DFT results

GdNi2 in Fd-3m, neutral point defect O_i, 24-atom supercell
functional: PBEsol
DOS near E_F (about ±0.4 eV): 0.652 states/eV per atom
spin polarization near the Fermi level: -1.24 %
largest atomic spin magnetic moment: 6.969 μB

Li2CaZrAs4 in P4mm, Mg substituting for Li, 12.5% Mg
functional: r²SCAN
DOS near E_F (about ±0.4 eV): 0.226 states/eV per atom

Hf3ZrC4 in P4/mmm
functional: PBEsol
DOS near E_F (about ±0.4 eV): 0.148 states/eV per atom

Pd3S in Cmcm, point defect Te_S, Te doping level: 12.5%
functional: PBEsol
DOS near E_F (about ±0.4 eV): 0.548 states/eV per atom

Hf3NbAg4Ge8 in I4mm
functional: r²SCAN
DOS near E_F (about ±0.4 eV): 0.294 states/eV per atom
formation energy referenced to the P4/nmm phases of HfAgGe2 and NbAgGe2: -3.697 meV atom⁻¹

La2Cu4ZnSi3 in C222, point defect Al_Si (4-fold site), 1 out of 9
functional: HSE06
DOS near E_F (about ±0.4 eV): 0.345 states/eV per atom

paramelaconite (Cu4O3), point defect P_Cu (4-fold site), 1 out of 16
functional: r²SCAN
DOS near E_F (about ±0.4 eV): 0.277 states/eV per atom
spin polarization near the Fermi level: -22.20 %
net spin magnetisation per cell: 5.883 μB
largest atomic spin magnetic moment: 0.625 μB

Ca4PdAg in P4/mcc, point defect Ni_Pd, 1 out of 4
functional: PBEsol
DOS near E_F (about ±0.4 eV): 0.727 states/eV per atom

La2Mn3RhP4 in P-4m2, Cu substituting for Mn (site 3 of 3), 1 in 9
functional: r²SCAN
remark: doubtful: the cells may be in different spin or electronic states, so their differences needn't come from the stated change
DOS near E_F (about ±0.4 eV): 0.597 states/eV per atom
net spin magnetisation per cell: 29 μB

Zr2AlSi2 in P-1, point defect Zn_Al, 1 out of 6
functional: HSE06
DOS near E_F (about ±0.4 eV): 0.348 states/eV per atom

Hf3Ge2 in P4/mbm
functional: optB88-vdW
DOS near E_F (about ±0.4 eV): 0.673 states/eV per atom

Zr3NbO in Pm-3m
functional: r2SCAN+SOC
DOS near E_F (about ±0.4 eV): 0.773 states/eV per atom

Y2Pt3NiGe4 in C222, point defect Ga_Ge (site 2 of 3), 1 out of 12
functional: HSE06
DOS near E_F (about ±0.4 eV): 0.377 states/eV per atom

SiSn in Fmmm, neutral H interstitial, 32-atom cell
functional: LDA
DOS near E_F (about ±0.4 eV): 0.196 states/eV per atom

GaAl3N2As2 in Pm, neutral point defect V_N (next to 4 Al), 32-atom supercell
functional: LDA
DOS near E_F (about ±0.4 eV): 0.118 states/eV per atom

ZrAuCu4 in F-43m, neutral point defect V_Cu, 24-atom supercell
functional: PBEsol
DOS near E_F (about ±0.4 eV): 0.436 states/eV per atom

CrAl in P4/nmm, neutral point defect V_Cr, 32-atom supercell
functional: LDA
remark: doubtful: the result may owe much to the strain of another method's geometry
DOS near E_F (about ±0.4 eV): 0.699 states/eV per atom

RuNiAl12 in Amm2
functional: HISS
DOS near E_F (about ±0.4 eV): 0.321 states/eV per atom

Ti2IrAl3 in P6_3/mmc
functional: LDA
DOS near E_F (about ±0.4 eV): 1.020 states/eV per atom
largest atomic spin magnetic moment: 0.001 μB

Ni5CuGe2 in Pbam, point defect Bi_Ge, 1 out of 8
functional: r2SCAN+SOC
DOS near E_F (about ±0.4 eV): 0.534 states/eV per atom

Mg2PdAu4Zn in P4/mmm, point defect Hg_Au, 1 out of 16
functional: TM
DOS near E_F (about ±0.4 eV): 0.304 states/eV per atom

V5B2P in I4/mcm, neutral point defect Vac_V (14-fold site), 32-atom supercell
functional: r²SCAN
DOS near E_F (about ±0.4 eV): 0.477 states/eV per atom

Ta2PdC in R-3m
functional: HISS
DOS near E_F (about ±0.4 eV): 0.443 states/eV per atom

HfTi5C3N3 in P4mm, neutral C-on-N antisite (site 3 of 3), 48-atom cell
functional: PBEsol
DOS near E_F (about ±0.4 eV): 0.297 states/eV per atom

C15 ZrMo2, point defect Ta_Zr, 1 out of 8
functional: r²SCAN
DOS near E_F (about ±0.4 eV): 0.550 states/eV per atom

δ-WN, point defect B_N, B doping level: 12.5%
functional: r²SCAN
DOS near E_F (about ±0.4 eV): 0.436 states/eV per atom

YNi3Zn2 in Cmmm, neutral point defect Y_i, 36-atom supercell
functional: HSEsol
DOS near E_F (about ±0.4 eV): 0.444 states/eV per atom

HfZrNi2Ge4 in P4mm, point defect Y_Zr, 1 out of 4
functional: MS0
DOS near E_F (about ±0.4 eV): 0.601 states/eV per atom

Ba2CaRuO6 in Fm-3m, point defect Ta_Ca, 1 out of 4
functional: MS-B86bl
remark: not the ground state; doubtful: the run may have ended in a false, metastable or unconverged electronic or spin state
DOS near E_F (about ±0.4 eV): 0.282 states/eV per atom
spin polarization near the Fermi level: 8.11 %
net spin magnetisation per cell: 8.722 μB
largest atomic spin magnetic moment: 1.792 μB

Ir2Cu3Al5 in C2/m, neutral point defect V_Al (next to 5 Al, 4 Cu and 2 Ir), 30-atom supercell
functional: r2SCAN+D3(BJ)
DOS near E_F (about ±0.4 eV): 0.320 states/eV per atom

Ag4BiSb in F-43m
functional: PBEsol
remark: doubtful
DOS near E_F (about ±0.4 eV): 0.397 states/eV per atom

Heusler ZrAu2In, neutral point defect H_i, 32-atom supercell
functional: HSE06
DOS near E_F (about ±0.4 eV): 0.292 states/eV per atom